Computed values

## CHCCHC(a) → 2 CHC(a) over Ru(10-11)
RPBE//rev-vdW-DF2 results
activation energy from the adsorbed reactant: 1.00 eV

## H-transfer step from adsorbed PH2 to the Mo(110) surface, PH2* → PH* + H*
optB88-vdW//rev-vdW-DF2 results
remark: the same calculation in rev-vdW-DF2 missed its lab check
activation energy from the adsorbed reactant: 0.02 eV